compound; space group; system; method; result
Sr4SnO6; No. 167; -; r²SCAN; "cell parameter a 9.912 Å; c-axis lattice parameter 12.07 Å; density ρ 5.483 g/cc; avg. NN distance r_NN 2.276 Å; mean nearest-neighbour (NN) distance of tin for a coordination number of 6 2.107 Å"
TiNb2Si2; P4/mbm; Al substituting for Si, 1 in 12; r²SCAN; "cell parameter a 6.691 Å; c-axis lattice parameter 3.492 Å; average bond length at the dopant site (9 nearest neighbors) 2.646 Å; per-atom volume change ΔV/V_0 0.668 %"